DFT results

Task: estimate the PBEsol on HSE06 geometries result for a complex of substitutional Zn on the Al site and substitutional Ca on the Al site in alpha-Al2O3 in R-3c (charge -1, spin 1/2, about C1 symmetry, nucleus: Al with 6 O at 1.82 to 1.97 Å, 1.97 Å from the atom with the most spin) (remark: the isotropic part lacks core polarization).
Answer: a_iso(²⁷Al) -12.8 MHz and ²⁷Al anisotropic hyperfine constant b (A∥ = a + 2b) 0.65 MHz

Task: estimate the harmonic transition-state theory on rev-vdW-DF2 result for the reaction CH3CH(CH3)OH* → CH3CH(CH2)OH* + H* on Mo(110) precovered with 1.8 CH2CHCHCH2 per nm² (1.12 nm² cell) (remark: this method missed its lab check on clean surfaces' barriers; the layer has a lower arrangement that the search missed; may be too fast, as any rise to the separated fragments isn't counted).
Answer: log10 of the rate constant of the forward reaction in s⁻¹ at 200 °C 7.3, log10 of the rate constant of the forward reaction in s⁻¹ at 300 °C 8.2 and log10 of the rate constant of the forward reaction in s⁻¹ at 400 °C 8.8

Q: What does optB88-vdW//rev-vdW-DF2 give for an overlayer of Cl adatoms on the Al/Cu-terminated θ-phase CuAl2(101) surface (1.41 nm² cell) (remark: not checked against measurements)?
A: The average formation energy per adsorbed species at 0.7 per square nanometre, relative to Cl2 in the gas phase is -2.45 eV, the average formation energy per adsorbed species at 2.8 per square nanometre, relative to Cl2 in the gas phase is -2.42 eV, the average formation energy per adsorbed species at 4.3 per square nanometre, relative to Cl2 in the gas phase is -2.40 eV and the average formation energy per adsorbed species at 5.7 per square nanometre, relative to Cl2 in the gas phase is -2.34 eV.

Q: What does GGA-PBEsol give for rhenium replacing niobium at the pure edge (1/2)⟨111⟩ dislocation in Nb in Im-3m (Burgers vector 1/2⟨111⟩, line along ⟨112⟩, glide plane (110), one defect per 8.0 Å of line)?
A: The Re nearest-neighbour distance at the dislocation core is 2.51 Å, the net charge of Re at the dislocation core from Löwdin population analysis is 0.16 e, the separation between the most favourable binding site and the centre of the dislocation core is 1.1 Å and the excess Voronoi volume of its most stable site in the clean dislocation core is -3.5 %.

Task: estimate the HSE06 ΔSCF on r²SCAN geometries result for a complex of a Ga-on-As antisite defect and substitutional C on the As site in zinc-blende GaAs in F-43m (charge +1, atom: C with 4 Ga at 2.00 to 2.05 Å, part of the defect) (remark: such values missed their lab check; the ground state's spin is unsure; one k-point can split like atoms by about 0.3 eV).
Answer: C 1s core-level binding energy shift relative to substitutional C on the As site in charge state -1 0.36 eV

Q: What does r2SCAN meta-GGA give for an O vacancy with added N near the interface of amorphous Al2O3 on bixbyite In2O3(001) (2.4 Å into the bixbyite In2O3 from interface 1) (remark: one site in one model; the defect moves or rebonds away from this site; includes a wider rearrangement of the stack; an unsure charge correction; not checked against measurements)?
A: The energy released on binding a free N atom with the Fermi level in the middle of the band gap of bixbyite In2O3 is 2.12 eV.

Task: estimate the GGA-PBEsol result for diffusion of the interstitial H along the coincidence interface of Si-terminated NiSi2(111) with N-terminated TiN(111) (matched at 7:12 surface cells, rotated by 10.9°, TiN strained by -2.8% and -2.8%) (remark: the same calculation in r2SCAN missed its lab check; an idealized interface).
Answer: [-101] migration barrier 0.88 eV, [1-21] migration barrier 0.88 eV, lowest-direction migration energy relative to bulk 0.48 eV and migration barrier in the easiest direction minus the bulk's, plus the segregation energy -1.16 eV

Task: estimate the r²SCAN-D4//ωB97X-D3(BJ) result for the product complex of the gas-phase protolysis Rh(MeCp)(chd) + CH3OH → Rh(CH3O)(chd) + MeCpH (singlet; MeCpH: 1-methylcyclopentadiene, chd: 1,3-cyclohexadiene) (remark: not checked against measurements).
Answer: H − H(separated reactants) at 298 K 67.8 kJ mol⁻¹

Q: What does HISS give for Co on B's site in BN in F-43m (net spin 1 μB at charge +1 and 2 μB at charge 0) (remark: such barriers missed their lab check, and real ones can be far lower)?
A: The Marcus barrier for hole capture in charge state 0 is 0.14 eV.

Task: estimate the rev-vdW-DF2 result for Ru(EtCp)2 adsorbed on Al-terminated RuAl(100) precovered with 22.3 Ru per nm² (1.61 nm² cell) (remark: an adsorbate's ring lies on the surface, and has nearly left its metal; it may split as it lands; the search may have missed a lower arrangement of the layer).
Answer: sum of net atomic Bader charges over the adsorbate -0.89 e, change in work function due to adsorption -0.91 eV and highest harmonic vibrational frequency of the adsorbate 3025 cm^-1

Q: What does GGA-PBEsol give for the band of the rock of CH3 bonded to C (the 2nd highest in wavenumber of 5 such; 2 modes per cell) at the reacting site after the step O-HfCl3* + tBuOH → O-HfCl2(OtBu)* + HCl (earlier: HfCl4 binds at O-H and loses Cl as HCl) on α-cristobalite SiO2(101) with 4.9 single silanols per nm² (1.6 nm² cell) (remark: not checked against measurements; the product may have lower forms)?
A: The infrared intensity I⊥ (per cell, field perpendicular to the surface plane) is 15 km/mol.

Task: estimate the HSE06 on r²SCAN+rVV10 geometries result for layered hexagonal (held flat) AlN with Mg on 12.5% of the cation sites and Zr on 12.5% of the cation sites, with the dopants filling whole columns along c (stress-free, Al36Mg6Zr6N48 cell) (remark: this method missed its lab check).
Answer: computed VBM–CBM gap (counting any defect levels) 3.04 eV